Simulation summary

## SrAl2(PO4)2F2 (P212121)
r2SCAN meta-GGA results
11 component of the elastic stiffness tensor in Voigt notation: 207 GPa
12 component of the elastic stiffness tensor in Voigt notation: 73.9 GPa
13 component of the elastic stiffness tensor in Voigt notation: 63.1 GPa
22 component of the elastic stiffness tensor in Voigt notation: 215 GPa
23 component of the elastic stiffness tensor in Voigt notation: 68.4 GPa
33 component of the elastic stiffness tensor in Voigt notation: 209 GPa

## Ca2AuSi (P21/m)
r2SCAN meta-GGA results
unscreened plasma frequency: 2.62 eV
r.m.s. Fermi speed: 3.65 ×10⁵ m/s
ρ0λ product: 28.4 ×10⁻¹⁶ Ω m²
plasma frequency along the direction where it is lowest: 1.66 eV
ωp,max: 3.56 eV
product of resistivity and electron mean free path along the most favourable axis: 16.6 ×10⁻¹⁶ Ω m²

## Y2IrP (Amm2)
r2SCAN meta-GGA results
partial DOS of Y 4d states at EF per eV and Y atom: 0.21
partial DOS of Ir 5d states at EF per eV and Ir atom: 0.44
partial DOS of P 3p states at EF per eV and P atom: 0.25

## Ca2HfMoO6 (P21/c)
r2SCAN+U results
total magnetic moment per atom: 0.00 μ_B/atom